Calculations on vanadium (V, which isn't a vacancy) on Hf's site in monoclinic HfO2 (P21/c) (charge -2, spin 3/2, about C1 symmetry, nucleus: V with 6 O at 2.04 to 2.29 Å, part of the defect and with the most spin) with DD-PBE0 on HSE06 geometries yield a net spin on the atom (in its Voronoi cell) of 2.686 electrons.